Compound  Symmetry  System  Method  Summed spin population Σρ(Ge) [electrons]  Summed spin population Σρ(O) [electrons]  Summed spin population Σρ(Tc) [electrons]
rutile germanium oxide  P42/mnm, no. 136  Tc_Ge, charge +2, spin 1/2, about D2h symmetry  PBEsol on HSE06 geometries  0.06  0.21  0.73